Simulation summary

Calculations on HfN8Ti7 [P2/m, #10] with PBE yield a density of states N(E) averaged over approximately E_F ± 0.4 eV of 0.401 states/eV per atom.
Calculations on Al13Os4 [C2/m, #12] (sheared by +3.6% between the [001] and [010] axes) with PBEsol yield a density of states N(E) averaged over approximately E_F ± 0.4 eV of 0.251 states/eV per atom, a total energy per atom referenced to zero strain of 5.757 meV per atom and a shear stress τ of 3.363 GPa.